Computed values

| Crystal | Symmetry | System | Functional | Remark | Result |
|---|---|---|---|---|---|
| InGaZnO4 | P2/m | N on O's site next to Zn on Ga's site, Ga and Zn ordered in rows, charge +1, spin 1/2, on the O site with 2 Ga and 2 Zn at a mean 1.99 Å, about Cs symmetry, nucleus: In with 5 O at 2.10 to 2.17 Å, 4.1 Å from the atom with the most spin, mean of 2 alike | DD-PBE0 on HSE06 geometries | this charge is never the stable one; the isotropic part lacks core polarization | isotropic ¹¹⁵In hyperfine coupling a -6.53 MHz; axial ¹¹⁵In hyperfine coupling b (A∥ = a + 2b) 0.65 MHz |
| the reaction CH3CH2CH3* → CH3CH2CH2* + H* on Si-terminated Mo3Si(110) | - | - | harmonic transition-state theory on r²SCAN+rVV10//rev-vdW-DF2 | the same calculation in rev-vdW-DF2 missed its lab check on barriers; the barrier may be too low, as DFT didn't follow the whole path | log10 of the forward rate constant in s⁻¹ (200 °C) 0.0; log10 of the forward rate constant in s⁻¹ (300 °C) 2.0; log10 of the forward rate constant in s⁻¹ (400 °C) 3.4; log10 of the backward rate constant in s⁻¹ (300 °C, per site at unit coverages) 4.2; log10 of the reaction probability per collision from the gas (300 °C) -10.0 |